Simulation summary

extra O atom at an interstitial site near the amorphous HfO2/amorphous Al2O3 interface, in amorphous HfO2, 1.8 Å away from interface 1, relaxed coordination 2 × Al + 1 × O in charge state +2 and 4 × Al in charge state -2 by r²SCAN (remark: one site in one model; the glass itself may hold the carrier; the defect moves or rebonds away from this site; not converged with the cell's size; its depth differs with its charge; the same calculation in HSE06 missed its lab check) → 0/-2 CTL referenced to the VBM of amorphous HfO2 0.92 eV
defect complex of an oxygen vacancy and an added hydrogen atom near the a-HfO2/a-SiO2 heterointerface, at a depth of 2.7 Å in amorphous HfO2 from interface 1 by r²SCAN (remark: one site in one model; a metastable level in HSE06; the glass itself may hold the carrier; the passivant doesn't stay bonded at the defect; the same calculation in HSE06 missed its lab check) → +2/+1 CTL referenced to the VBM of amorphous HfO2 0.68 eV